First-principles data

Q: What does r2SCAN give for WTaCN in P-6m2, hexagonal?
A: The formation energy is -0.62 eV/atom.

Task: estimate the PBEsol result for Ca2Ir2Ga in Immm.
Answer: formation energy -0.54 eV/atom

Q: What does MACE-MPA-0 (machine-learned potential) give for AlCo₈B₃ in P422, tetragonal?
A: The formation energy is -0.14 eV/atom.

Task: estimate the optB86b-vdW result for AuBa₂P in Fm-3m, cubic (remark: doubtful: it includes the strain energy of another functional's geometry).
Answer: formation energy -0.99 eV/atom

Q: What does HSE06 give for MoNbTa₂Se₈ in P-6m2, hexagonal (remark: doubtful: it includes the strain energy of another functional's geometry)?
A: The formation energy is -0.88 eV/atom.

Task: estimate the r2SCAN+SOC result for Ti4Ta4W3 in C2/m (remark: doubtful: it includes the strain energy of another functional's geometry).
Answer: formation energy -0.01 eV/atom

Task: estimate the LDA result for scandium(III) sulfide in Fddd, orthorhombic (remark: doubtful: it includes the strain energy of another functional's geometry).
Answer: formation energy -2.15 eV/atom
As measured, it has a formation enthalpy of -1171.5 kJ/mol (298 K).

Q: What does BEEF-vdW give for Mn4RhAu3Sb4 in P-43m?
A: The formation energy is -0.08 eV/atom.

Task: estimate the SOGGA result for ordered In₀.₇₅Ga₀.₂₅P₀.₅Sb₀.₅ in P3m1, trigonal.
Answer: formation energy -0.06 eV/atom

Task: estimate the r2SCAN+D3(BJ) result for AlAsSiS in P3m1.
Answer: formation energy -0.59 eV/atom

Task: estimate the r2SCAN+D3(BJ)-ATM result for YZr5In6 in Immm (remark: doubtful: it includes the strain energy of another functional's geometry).
Answer: formation energy -0.46 eV/atom

Task: estimate the r2SCAN+rVV10 result for In₂Pt₈Ni₃Fe₃ in Fmm2, orthorhombic (remark: doubtful: it includes the strain energy of another functional's geometry).
Answer: formation energy -0.33 eV/atom